First-principles data

Formula & Symmetry & Case & Theory & Remark & ΔH$_f$ [eV per atom] & measured \\
\hline
18R-ZnS & R3m, rhombohedral & R3m (form 1) before relaxation & TPSS & doubtful: it includes the strain energy of another functional's geometry & -0.79 & ZnS (sphalerite, F-43m): formation enthalpy -202.9 kJ/mol, or -1.051 eV/atom (298 K) \\